Computed values

When the reaction Si-O + H2 → Si-H + H-O of one molecule with one Si-O bond in a-SiO$_{2}$ with a low mass density (averaged over 3 representative bonds) is calculated with rev-vdW-DF2 on r2SCAN+rVV10 geometries (remark: barely checked against measurements; the glass is a bond-switching model; probably about 0.2 eV too low, to judge by coupled cluster on molecules; at some sites the attacked bond doesn't fully break), the reaction barrier measured from the free molecule and the empty glass is 2.52 eV and the reaction barrier measured from the molecule's most stable state beside the bond is 2.59 eV.
When the reaction Si-N + H2 → Si-H + H-N of one molecule with one Si-N bond in a-Si$_{4}$O$_{5}$N$_{2}$ (one bond picked for low TS energy, r = 1.8 Å, attacked Si coordination: 3 N + 1 O, leaving N coordination: 3 Si (88°, 129° to the bond)) is calculated with PBE0-D3(BJ) on r2SCAN+rVV10 geometries (remark: barely checked against measurements; a learned potential made the glass; probably about 0.2 eV too low, to judge by coupled cluster on molecules), the reaction barrier measured from the free molecule and the empty glass is 1.33 eV and the reaction barrier measured from the molecule's most stable state beside the bond is 1.47 eV.
We ran rev-vdW-DF2 on r2SCAN+rVV10 geometries on the reaction La-O + H2S → La-SH + H-O of one molecule with one La-O bond in a-La$_{2}$Si$_{2}$O$_{7}$ (attack at La 9-fold coordinated by O, leaving O 3-fold coordinated by La at 95° and 138° to the reacting bond, one 2.64 Å bond chosen for low TS and product energies) (remark: barely checked against measurements; a learned potential made the glass; other bonds change too; probably about 0.2 eV too low, to judge by coupled cluster on molecules; the search is unsure in glasses with a metal; the attacked bond doesn't fully break) and found that its reaction barrier measured from the free molecule and the empty glass is -0.36 eV and its reaction barrier measured from the molecule's most stable state beside the bond is 0.17 eV.
When the reaction Al-O + NH3 → Al-NH2 + H-O of one molecule with one Al-O bond in a-LaAlO$_{3}$ (one representative bond, r = 1.81 Å, attacked atom Al (neighbors O ×4), leaving atom O (neighbors Al ×2, La ×2, angles to the bond 94°/97°/158°)) is calculated with r2SCAN+rVV10 (remark: barely checked against measurements; a learned potential made the glass; other bonds change too; probably about 0.2 eV too low, to judge by coupled cluster on molecules; the search is unsure in glasses with a metal; the attacked bond doesn't fully break), the reaction barrier measured from the free molecule and the empty glass is 2.11 eV.
When the etch step (*Ge)SiCl3 + Cl(g) → *Ge• + SiCl4(g) (Cl• breaking the last Si-Ge back bond, from the Si side; once the site has reacted with 2 Cl2) on Si0.5Ge0.5(100)-(2×1), with one Cl on each dimer atom (at a site where one Si atom starts bonded to Cl at 2.07, Cl at 2.07, Cl at 2.09, Cl at 2.68, Ge at 2.55 Å, 1.22 nm² cell) is calculated with r2SCAN+rVV10 (remark: this method missed its lab check on barriers; includes the strain of a crowded layer; one random arrangement of the alloy; semilocal DFT tends to lower or remove radicals' barriers; without the halogen atom's spin-orbit coupling), the ΔE$_{TS}$ (relative to the separated reactants) is -0.01 eV.
When the reaction Zn-O + H2S → Zn-SH + H-O of one molecule with one Zn-O bond in a-InGaZnO$_{4}$ (at one 1.97 Å bond picked for a low transition state and for a low product, with the attacked Zn bonded to 4 O, and the leaving O to 2 Zn and 2 In at angles of 84°, 113° and 166° to the bond) is calculated with r2SCAN+rVV10 (remark: barely checked against measurements; a learned potential made the glass; other bonds change too; probably about 0.2 eV too low, to judge by coupled cluster on molecules; the search is unsure in glasses with a metal; the attacked bond doesn't fully break), the reaction barrier measured from the free molecule and the empty glass is 1.16 eV.
When the reaction Mg-O + NH3 → Mg-NH2 + H-O of one molecule with one Mg-O bond in a-CaMgSi$_{2}$O$_{6}$ (at one 2.1 Å bond picked for a low transition state, with the attacked Mg bonded to 5 O, and the leaving O to 1 Si, 2 Mg and 1 Ca at angles of 94°, 96° and 163° to the bond) is calculated with rev-vdW-DF2 on r2SCAN+rVV10 geometries (remark: barely checked against measurements; a learned potential made the glass; other bonds change too; probably about 0.2 eV too low, to judge by coupled cluster on molecules; the search is unsure in glasses with a metal), the reaction barrier measured from the free molecule and the empty glass is 1.03 eV and the reaction barrier measured from the molecule's most stable state beside the bond is 1.27 eV.
We ran HSE06-D3(BJ)//r2SCAN+rVV10 on the etch step (*Ge)2(*GeH)Ge(OCH3) + HCl(g) → (*Ge)2GeCl(OCH3) + *GeH2 (HCl breaking the Ge-Ge dimer bond) on hydrogen-passivated Ge(100)-2×1 surface with one hydrogen atom on each dimer atom (supercell cross-section 1.28 nm²) (remark: r2SCAN+rVV10 missed its lab check on barriers) and found that its ΔE$_{TS}$ vs. isolated reactants is 1.13 eV and its reverse barrier height is 1.80 eV.
When the reaction Si-N + CH3OH → Si-OCH3 + H-N of one molecule with one Si-N bond in a-SiBCN (8 at.% H, Si$_{28}$B$_{24}$N$_{54}$C$_{8}$H$_{10}$ supercell) (averaged over 3 representative bonds) is calculated with r2SCAN on r2SCAN+rVV10 geometries (remark: barely checked against measurements; the glass is a bond-switching model; this glass's gap and easiest reactions may be those of defects; probably about 0.2 eV too low, to judge by coupled cluster on molecules; many such bonds gave no path; at some sites the attacked bond doesn't fully break), the reaction barrier measured from the free molecule and the empty glass is 3.14 eV and the reaction barrier measured from the molecule's most stable state beside the bond is 2.81 eV.
We ran RPBE//r2SCAN+rVV10 on the etch step (*N)SiF3 + Cl(g) → *N• + SiClF3(g) (Cl• breaking the last Si-N back bond, from the Si side; once the site has reacted with 2 HF) on amorphous Si3N4 with 4.3 F and 4.3 NH per nm² (at a site where one Si atom starts bonded to F at 1.57, F at 1.58, F at 1.58, N at 1.67 Å, 1.16 nm² cell) (remark: r2SCAN+rVV10 missed its lab check on barriers; a higher saddle may lie on the way; its edge-sharing tetrahedra may be unusually reactive; one patch of a glass that a learned potential made; one site of one small amorphous model; semilocal DFT tends to lower or remove radicals' barriers; the surface is metastable, as it has a lower form; without the halogen atom's spin-orbit coupling) and found that its ΔE$_{TS}$ (relative to the separated reactants) is 0.00 eV.
We ran r2SCAN+rVV10 on the reaction Si-CH3 + HBr → Si-Br + CH4 of one molecule with one Si-CH3 bond in amorphous carbon-doped silicon oxide (SiCOH) with a methyl/Si molar ratio of unity (represented by Si$_{22}$C$_{22}$O$_{33}$H$_{66}$) (representative 1.84 Å Si–C bond, attacked Si with O at 1.62, 1.63, 1.63 Å and C at 1.84 Å, leaving C bonded to 3 H and 1 Si, angles to the bond 111°, 111°, 111°) (remark: barely checked against measurements; the glass is a bond-switching model; probably about 0.2 eV too low, to judge by coupled cluster on molecules) and found that its reaction barrier measured from the free molecule and the empty glass is 1.52 eV and its reaction barrier measured from the molecule's most stable state beside the bond is 1.64 eV.
We ran r2SCAN on r2SCAN+rVV10 geometries on the reaction Si-O + CH3OH → Si-OCH3 + H-O of one molecule with one Si-O bond in a-Si$_{2}$N$_{2}$O (averaged over 3 representative bonds) (remark: barely checked against measurements; a learned potential made the glass; probably about 0.2 eV too low, to judge by coupled cluster on molecules; at some sites the attacked bond doesn't fully break; at some sites a higher saddle may lie on the way) and found that its reaction barrier measured from the free molecule and the empty glass is 3.91 eV.
We ran PBE0-D3(BJ) on r2SCAN+rVV10 geometries on the reaction Si-H + H2S → Si-SH + H2 of one molecule with one Si-H bond in hydrogenated amorphous silicon (a-Si:H) containing 10% hydrogen (H$_{12}$Si$_{108}$ supercell) (one bond, 1.5 Å, low-TS site, attacked Si: 1 H, 3 Si, leaving H: 1 Si) (remark: barely checked against measurements; a learned potential made the glass; some cells of the glass have a lower form; probably about 0.2 eV too low, to judge by coupled cluster on molecules; the highest of 3 saddles; a higher saddle may lie on the way; the gap nearly closes, so one determinant may be unreliable) and found that its reaction barrier measured from the free molecule and the empty glass is 0.66 eV.
When the reaction Si-O + CH3OH → Si-OCH3 + H-O of one molecule with one Si-O bond in amorphous Si$_{36}$O$_{75}$H$_{6}$ cell representing SiO$_{2}$ with one OH per six silicon atoms (attack at the Si of one SiO4 unit, 1.61 Å bond taken as typical, leaving O shared by 2 Si with a bridging angle of 156°) is calculated with rev-vdW-DF2 on r2SCAN+rVV10 geometries (remark: barely checked against measurements; the glass is a bond-switching model; probably about 0.2 eV too low, to judge by coupled cluster on molecules), the reaction barrier measured from the free molecule and the empty glass is 1.43 eV and the reaction barrier measured from the molecule's most stable state beside the bond is 1.81 eV.
We ran r2SCAN+rVV10 on the reaction Si-O + HCl → Si-Cl + H-O of one molecule with one Si-O bond in a-SiOCN (11 at.% H, Si$_{40}$O$_{40}$N$_{18}$C$_{10}$H$_{14}$ supercell) (averaged over 3 representative bonds) (remark: barely checked against measurements; the glass is a bond-switching model; probably about 0.2 eV too low, to judge by coupled cluster on molecules; many such bonds gave no path; at some sites the attacked bond doesn't fully break; at some sites a higher saddle may lie on the way) and found that its reaction barrier measured from the free molecule and the empty glass is 1.81 eV and its reaction barrier measured from the molecule's most stable state beside the bond is 1.99 eV.
We ran r2SCAN+rVV10 on the reaction Si-N + HCl → Si-Cl + H-N of one molecule with one Si-N bond in amorphous Hf2Si2O5N2 (lowest found in a search over such bonds) (remark: barely checked against measurements; a learned potential made the glass; probably about 0.2 eV too low, to judge by coupled cluster on molecules; the search is unsure in glasses with a metal; the molecule may have easier ways to react; the attacked bond doesn't fully break) and found that its reaction barrier measured from the free molecule and the empty glass is 0.76 eV.
We ran PBE0-D3(BJ) on r2SCAN+rVV10 geometries on the reaction Si-H + HCl → Si-Cl + H2 of one molecule with one Si-H bond in hydrogenated amorphous SiCN with 21 atomic percent hydrogen (simulated as Si$_{46}$N$_{32}$C$_{26}$H$_{28}$) (one bond (1.5 Å) selected as representative, nearest neighbors of the attacked Si: H 1.50 Å, C 1.82 Å, C 1.84 Å, C 1.88 Å, leaving H bonded to 1 Si) (remark: barely checked against measurements; the glass is a bond-switching model; other bonds change too; this glass's gap and easiest reactions may be those of defects; probably about 0.2 eV too low, to judge by coupled cluster on molecules) and found that its reaction barrier measured from the free molecule and the empty glass is 1.26 eV and its reaction barrier measured from the molecule's most stable state beside the bond is 0.61 eV.
When the reaction W-O + H2S → W-SH + H-O of one molecule with one W-O bond in a-WO$_{3}$ (attack at the W of one WO4 unit, 1.81 Å bond taken as typical, leaving O shared by 2 W with a bridging angle of 124°) is calculated with PBE0-D3(BJ) on r2SCAN+rVV10 geometries (remark: barely checked against measurements; a learned potential made the glass; its cells are open ones, with large voids; probably about 0.2 eV too low, to judge by coupled cluster on molecules; the search is unsure in glasses with a metal; the attacked bond doesn't fully break), the reaction barrier measured from the free molecule and the empty glass is 0.71 eV and the reaction barrier measured from the molecule's most stable state beside the bond is 1.25 eV.
We ran rev-vdW-DF2 on r2SCAN+rVV10 geometries on the reaction Si-O + NH3 → Si-NH2 + H-O of one molecule with one Si-O bond in a-Zn$_{2}$SiO$_{4}$ (at one 1.63 Å bond between the attacked Si (bonded to 4 O) and the leaving O (bonded to 1 Si and 2 Zn, at 112° and 141° to the bond), selected for its low transition state) (remark: barely checked against measurements; a learned potential made the glass; other bonds change too; probably about 0.2 eV too low, to judge by coupled cluster on molecules; the search is unsure in glasses with a metal; the attacked bond doesn't fully break; includes a lasting rearrangement of the glass) and found that its reaction barrier measured from the free molecule and the empty glass is 0.91 eV.
We ran r2SCAN+rVV10 on the reaction Si-H + HBr → Si-Br + H2 of one molecule with one Si-H bond in silicon-rich amorphous SiN:H containing 13 at.% hydrogen (modeled as Si$_{52}$N$_{56}$H$_{16}$) (single representative site, d(Si–H) = 1.49 Å, attacked Si coordination: 2 H + 2 N, leaving H coordination: 1 Si) (remark: barely checked against measurements; the glass is a bond-switching model; probably about 0.2 eV too low, to judge by coupled cluster on molecules) and found that its reaction barrier measured from the free molecule and the empty glass is 1.31 eV and its reaction barrier measured from the molecule's most stable state beside the bond is 0.26 eV.
We ran rev-vdW-DF2 on r2SCAN+rVV10 geometries on the reaction Ga-O + H2S → Ga-SH + H-O of one molecule with one Ga-O bond in a-Ga$_{2}$O$_{3}$ (attack at the Ga of one GaO5 unit, 1.85 Å bond taken as typical, leaving O shared by 2 Ga with a bridging angle of 126°) (remark: barely checked against measurements; a learned potential made the glass; other bonds change too; probably about 0.2 eV too low, to judge by coupled cluster on molecules; the search is unsure in glasses with a metal; the attacked bond doesn't fully break) and found that its reaction barrier measured from the free molecule and the empty glass is 2.17 eV and its reaction barrier measured from the molecule's most stable state beside the bond is 0.50 eV.
When the reaction Si-H + HBr → Si-Br + H2 of one molecule with one Si-H bond in a-SiC:H with 42 at.% H (modeled as Si$_{40}$C$_{44}$H$_{60}$) (at one 1.49 Å Si–H bond selected for a low product energy, attacked Si coordinated by 1 H and 3 C, leaving H by 1 Si) is calculated with r2SCAN on r2SCAN+rVV10 geometries (remark: barely checked against measurements; the glass is a bond-switching model; probably about 0.2 eV too low, to judge by coupled cluster on molecules), the reaction barrier measured from the free molecule and the empty glass is 1.05 eV and the reaction barrier measured from the molecule's most stable state beside the bond is 0.46 eV.
We ran r2SCAN+rVV10 on the reaction Ge-Se + CH3OH → Ge-OCH3 + H-Se of one molecule with one Ge-Se bond in a-GeSe (for one 2.36 Å Ge–Se bond chosen for its low-energy transition state, attacked Ge coordinated by 4 Se, leaving Se by 2 Ge, Ge–Se–Ge angle 97°) (remark: barely checked against measurements; a learned potential made the glass; probably about 0.2 eV too low, to judge by coupled cluster on molecules; a higher saddle may lie on the way) and found that its reaction barrier measured from the free molecule and the empty glass is 0.50 eV and its reaction barrier measured from the molecule's most stable state beside the bond is 1.27 eV.
When the reaction Nb-O + NH3 → Nb-NH2 + H-O of one molecule with one Nb-O bond in a-Nb$_{2}$O$_{5}$ (averaged over 3 representative bonds) is calculated with r2SCAN on r2SCAN+rVV10 geometries (remark: barely checked against measurements; a learned potential made the glass; probably about 0.2 eV too low, to judge by coupled cluster on molecules; the search is unsure in glasses with a metal; at some sites the attacked bond doesn't fully break), the reaction barrier measured from the free molecule and the empty glass is 1.81 eV.